{"compound": "clean (100) surface of copper", "system": "surface Cu atom (bonded to 8 Cu, and to Al of the adsorbate; level with the adsorbate-free surface's top heavy atom; one of 3 alike) beside the adsorbed product of the step AlMe3 → AlMe2* + Me*, adsorbate coverage of 0.99 per nm²", "method": "RPBE ΔSCF on r²SCAN+rVV10 geometries", "remark": "its lab check passed, but had no case like this; the product may have lower forms", "Cu 2p3/2 binding energy (referenced to the Fermi level, calibrated to one measured line) [eV]": 932.77, "Cu 2p3/2 binding energy shift relative to the substrate peak [eV]": -0.04}